crystal & symmetry & case & theory & remark & isotropic hyperfine interaction with the ²⁹Si nucleus [MHz] & anisotropic ²⁹Si hyperfine constant b (A∥ = a + 2b) [MHz] \\
\hline
diamond cubic Si & Fd$\bar{3}$m & iron interstitial defect paired with a hydrogen interstitial defect, charge +2, spin 3/2, about Cs symmetry, nucleus: Si with 4 Si at 2.34 to 2.36 Å, 4.54 Å from the atom with the most spin & DD-PBE0 on HSE06 geometries & the isotropic part lacks core polarization & -2.63 & -0.71 \\